Simulation summary

- BaCoIn3 (space group No. 221): SevenNet-0 (machine-learned potential) shear modulus (VRH average) 16.47 GPa, isotropic Young's modulus in the Voigt–Reuss–Hill (VRH) scheme 45.13 GPa, elastic modulus C11 106.7 GPa, elastic modulus C12 33.50 GPa, elastic modulus C44 9.01 GPa, polycrystalline Poisson's ratio ν (Hill average) 0.370
- Mg2ScAg (space group No. 99): PET-OMat-S (machine-learned potential) shear modulus (VRH average) 25.23 GPa, isotropic Young's modulus in the Voigt–Reuss–Hill (VRH) scheme 65.09 GPa, elastic modulus C11 72.76 GPa, elastic modulus C12 44.91 GPa, elastic modulus C13 44.20 GPa, elastic modulus C33 57.75 GPa